Calculated properties

formula & system & method & remark & work function of the surface without the monolayer [eV] \\
\hline
bare (111)-oriented iridium surface & ordered monolayer of the thiol C11H24OS (R-SH → RS* + ½ H2, R = 11-hydroxyundecyl), surface density 3.93 molecules per nm², 1 in each cell & optB88-vdW on rev-vdW-DF2 geometries & not checked against measurements; noisy by about 0.05 eV & 5.77 \\